Simulation summary

Task: estimate the r2SCAN result for Ag7AuAl2Sb (Cm).
Answer: mean bond length between the Al site and its 12 nearest neighbours 2.858 angstrom

Q: What does r2SCAN give for AgCuAl4 (C2/m)?
A: The mean bond length between the Al site and its 12 nearest neighbours is 2.796 angstrom.

Task: estimate the r2SCAN result for TiPtAl2 (P21/m).
Answer: mean bond length between the Al site and its 12 nearest neighbours 2.779 angstrom

Task: estimate the r2SCAN result for AlIr2Cu21 (P2/m).
Answer: mean bond length between the Al site and its 12 nearest neighbours 2.587 angstrom